Computed values

r²SCAN with HSE06 band edges run on Li3BO3 [P2_1/c, #14], Co_{Li}, Wyckoff position 4e at (0.01, 0.23, 0.48) finished: transition level above valence band (+2/+1) = 0.80 eV
r²SCAN run on Hf2NiRuSb2 [I-42d, #122] finished: hole polaron mass = 0.60 m_e
r²SCAN run on Ba2SmCu3O7 [Pmmm] finished: Curie Weiss temperature without 4f moments = -171 K
HSE06 run on PdSe2O5 [C2/c, #15], O_{i} (remark: further charges may be stable) finished: transition level above valence band (0/-1) = 0.93 eV, transition level below conduction band (0/-1) = 1.93 eV
r²SCAN run on Sr7Ca2 [P-31m, #162] finished: site moments (Ca) = -0.03 μB
r²SCAN + spin-orbit coupling run on wurtzite GaSb [P63mc] (remark: The undoped crystal's own electrons and holes change the coefficient by 10 μV/K or more up to 10¹⁹ per cm³ at 600 K and up to 10¹⁹ at 900 K, and the second set's often at heavier doping and lower temperature too. Those values, of which some even have their sign reversed, hang on the gap, and on giving electrons and holes the same relaxation time. r2SCAN usually makes a gap too narrow. HSE06 gives these bands a gap of 0.50 eV) finished: undoped Seebeck coefficient with scattering by density of states (300 K) = -67 μV/K
HSE06 + spin-orbit coupling run on Ba2Ag2ZnO2Se2 [Cmce, #64] finished: undoped Seebeck coefficient (900 K) = -653 μV/K
r²SCAN run on Zr8Co2IrCu [C222, #21] finished: field gradient Vzz (Ir) = -23.1 ×10²¹ V/m², field gradient's asymmetry (Ir) = 0.50, quadrupole coupling size (Ir) = 455 MHz, highest NQR line (Ir) = 237 MHz, field gradient's asymmetry (Cu) = 0.01
r²SCAN run on Sc6MnSn2 [P-62m, #189] finished: Curie temperature = 683 K, mean field temperature = 880 K, Curie Weiss temperature = 880 K, magnon bandwidth = 203 meV
r²SCAN + spin-orbit coupling run on La2MnN3 [Immm, #71] finished: orbital moments (spins along c, Mn) = 0.001 μB
HSE06 + spin-orbit coupling run on In0.25Al0.4375Ga0.3125N–In0.3125Al0.6875N heterointerface, coherently strained to (10−10)-oriented ZnO (remark: the electron barrier from the first layer into the second missed its lab check) finished: electron barrier from the first layer into the second = 0.068 eV
r²SCAN + spin-orbit coupling run on Mn3Co [P4/mmm, #123] finished: magnetic anisotropy constant = -0.67 MJ/m³, magnetic anisotropy energy = -0.054 meV per magnetic atom
HSE06 run on HoMoB4 [Pbam, #55], v_{Ho} (remark: 4f levels left out) finished: transition level above valence band (-2/-3) = 0.38 eV, transition level below conduction band (-2/-3) = 0.13 eV
r²SCAN with HSE06 band edges run on Ba2Zr7O16 [R-3, #148], La_{Ba}, at the defect's most favorable μ limit (remark: further charges may be stable) finished: formation energy with Fermi level in mid gap = -2.12 eV
r²SCAN with HSE06 band edges run on BiTa7O19 [P-6c2, #188], W_{Ta}, 2c site (1/3, 2/3, 0) finished: emission width at 300 K (hole capture at charge 0) = 0.61 eV
r²SCAN + spin-orbit coupling run on Co8Zn [I4/mmm, #139] finished: magnetic anisotropy constant = 0.060 MJ/m³, magnetic anisotropy energy = 0.0046 meV per magnetic atom, magnetic anisotropy field = 0.090 T, magnetic hardness parameter = 0.16, bound on the energy product = 113 kJ/m³
r²SCAN with HSE06 band edges run on Ba5Si2N6 [P2_12_12_1, #19], N_{i}, chemical potentials set by the host's decomposition products finished: formation energy with Fermi level in mid gap = 1.49 eV
r²SCAN with HSE06 band edges run on luzonite-type Ga3AlAs4, Mn_{Ga}, at the defect's most favorable μ limit finished: formation energy with Fermi level at valence band top (charge +1) = 1.54 eV, formation energy with Fermi level at valence band top (charge 0) = 1.22 eV, formation energy with Fermi level at valence band top (charge -1) = 1.42 eV
r²SCAN run on TlSrVO4 [P2_12_12_1, #19] finished: rms displacement at 298 K (V, a) = 0.078 Å, rms displacement at 298 K (V, b) = 0.082 Å, rms displacement at 298 K (V, c) = 0.078 Å, rms displacement at 298 K (O, a) = 0.117 Å, rms displacement at 298 K (O, b) = 0.111 Å, rms displacement at 298 K (O, c) = 0.116 Å
r²SCAN with HSE06 band edges run on t-ZrO2, Mn_{Zr} finished: transition level above valence band (+1/0) = 1.38 eV, transition level below conduction band (+1/0) = 4.33 eV, transition level above valence band (0/-1) = 2.62 eV, transition level below conduction band (0/-1) = 3.08 eV, transition level above valence band (-1/-2) = 3.01 eV, transition level below conduction band (-1/-2) = 2.69 eV
r²SCAN run on FeNiRh4In2 [P4/mmm, #123] finished: plasma frequency = 4.05 eV, rms Fermi velocity = 6.18 ×10⁵ m/s, resistivity times mean free path = 25.5 ×10⁻¹⁶ Ω m², lowest plasma frequency = 3.95 eV, highest plasma frequency = 4.10 eV, resistivity times mean free path along best axis = 23.6 ×10⁻¹⁶ Ω m²
HSE06 + spin-orbit coupling run on Cu2O [P2_1/m, #11] finished: undoped Seebeck coefficient (third, 300 K) = 51 μV/K, undoped Seebeck coefficient (third, 600 K) = 51 μV/K, undoped Seebeck coefficient (third, 900 K) = 42 μV/K
r²SCAN + spin-orbit coupling run on CaRh2O4 [Pnma, #62] (remark: The undoped crystal's own electrons and holes change the coefficient by 10 μV/K or more up to 10¹⁹ per cm³ at 900 K, and the second set's often at heavier doping and lower temperature too. Those values, of which some even have their sign reversed, hang on the gap, and on giving electrons and holes the same relaxation time. r2SCAN usually makes a gap too narrow. HSE06 gives these bands a gap of 2.76 eV; The holes are so heavy that they may hop rather than move in bands, which the calculation assumes) finished: undoped conductivity over relaxation time (600 K) = 7.4e-05 ×10¹⁸ per Ω m s
HSE06 + spin-orbit coupling run on Cu2ZnSnSe4 [I-42m, #121], holes finished: highest power factor over relaxation time (300 K) = 10 ×10¹⁰ W/(m K² s), highest power factor over relaxation time (600 K) = 35 ×10¹⁰ W/(m K² s), highest power factor over relaxation time (900 K) = 66 ×10¹⁰ W/(m K² s)
r²SCAN + spin-orbit coupling run on CrSiSe2F [P4/mmm, #123] finished: orbital moments (spins along a, Cr) = -0.017 μB
r²SCAN run on Ba3Au2 [R-3, #148] finished: field gradient Vzz (Au) = -8.25 ×10²¹ V/m², field gradient's asymmetry (Au) = 0.38, quadrupole coupling size (Au) = 109 MHz, highest NQR line (Au) = 55.9 MHz
r²SCAN+rVV10 run on P3221 SiO2(01-11) on Pnma GeS(100) finished: work of separation = 0.43 J/m²
r²SCAN+U run on Sr2CrUO6 [P2_1/c, #14] finished: sizes of spin moments (with spin-orbit coupling, Cr) = 2.44 μB, sizes of spin moments (with spin-orbit coupling, U) = 0.81 μB
HSE06 run on chalcopyrite CuInS2 [I-42d, #122], Mg_{In} finished: transition level above valence band (0/-1) = 0.07 eV, transition level below conduction band (0/-1) = 1.13 eV
r²SCAN+rVV10 shifted to the HSE06 gap run on Cr(O2)F4 [P-1, #2] finished: efficiency of an ideal solar cell 0.5 μm thick by direct absorption = 7.8 %
r²SCAN with HSE06 band edges run on Cs3LiTi7O16 [P1], V on Li's site (remark: further charges may be stable) finished: classical barrier to nonradiative capture (electron capture at charge +4) = 0.53 eV
DD-RSH-CAM run on Sn3GeO8 [Immm, #71], Al_{Ge} (remark: further charges may be stable) finished: transition level above valence band (+1/0) = 1.60 eV, transition level below conduction band (+1/0) = 2.60 eV